Computed values

LDA predicts that a (001) slab of cubic ZrN (9.2 Å film) (remark: doubtful: it includes the strain energy of another functional's geometry) has a γ_surf of 1.85 J/m^2.